Calculated properties

Within EAM (force field), TaWMo3 (I4mm) is found to have a lowest optical phonon frequency at Γ (imaginary shown as negative) of 98.37 cm-1.
HfGe2Si3N8 (R-3m, No. 166) was studied in PBEsol, where its lowest optical phonon frequency at Γ (imaginary shown as negative) equals 98.81 cm-1.
Within r2SCAN, Mg4S2SeTe (I-42m, No. 121) is found to have a lowest optical phonon frequency at Γ (imaginary shown as negative) of 93.44 cm-1.
Ta4Cr3 (I4/mmm, No. 139) was studied in MACE-MPA-0 (machine-learned potential), where its lowest optical phonon frequency at Γ (imaginary shown as negative) equals 58.76 cm-1.
CdHg3S2Te2 (R3m, No. 160) was studied in LDA, where its lowest optical phonon frequency at Γ (imaginary shown as negative) equals 18.13 cm-1.
MnZrF6 (Fm-3m, No. 225) (cell parameters taken from MnTiF6) was studied in HSE06, where its lowest optical phonon frequency at Γ (imaginary shown as negative) equals -119.7 cm-1.
Within SevenNet-l3i5+D3(BJ) (machine-learned potential), SO3 (P2_1/c, No. 14) is found to have a lowest optical phonon frequency at Γ (imaginary shown as negative) of 34.59 cm-1.
MgCd2Zn3Se6 (P3m1, No. 156) was studied in r2SCAN, where its lowest optical phonon frequency at Γ (imaginary shown as negative) equals 25.44 cm-1, its average κ_L at 300 K equals 5.697 W m⁻¹ K⁻¹, its κ_L perpendicular to c at 300 K equals 6.472 W m⁻¹ K⁻¹ and its isotropic average of the lattice thermal conductivity tensor at 300 K in the absence of isotopic disorder equals 5.891 W m⁻¹ K⁻¹.
TaNbTi2C3 (R3m, No. 160) was studied in PBEsol, where its lowest optical phonon frequency at Γ (imaginary shown as negative) equals 85.98 cm-1.
Cd2Be3STe4 (R3m, No. 160) was studied in PET-MAD-S 1.6+D3(BJ) (machine-learned potential), where its lowest optical phonon frequency at Γ (imaginary shown as negative) equals 28.65 cm-1.
gamma-CuTi-type TiAg (ε_[110] = +2.4%, uniaxial) was studied in BEEF-vdW, where its lowest optical phonon frequency at Γ (imaginary shown as negative) equals 81.49 cm-1.
TaC (P-62m, No. 189) (cell parameters taken from TaN) was studied in HSE06, where its lowest optical phonon frequency at Γ (imaginary shown as negative) equals 109.8 cm-1.
WOCl4 (I4, No. 79) ((001) in-plane biaxial strain of +1%) was studied in rVV10, where its lowest optical phonon frequency at Γ (imaginary shown as negative) equals 77.75 cm-1.
Within r2SCAN, K2PtTe2 (Cmc2_1, No. 36) is found to have a lowest optical phonon frequency at Γ (imaginary shown as negative) of 12.54 cm-1, a mean high-frequency relative permittivity of 6.192 and a zero-frequency electronic refractive index (directional average) of 2.488.
SnPb4Se4Te (R3m, No. 160) was studied in LDA, where its lowest optical phonon frequency at Γ (imaginary shown as negative) equals 32.39 cm-1.
TaSi (Pnma, No. 62) (ε_[001] = -1%, uniaxial) was studied in PBEsol, where its lowest optical phonon frequency at Γ (imaginary shown as negative) equals 103.0 cm-1.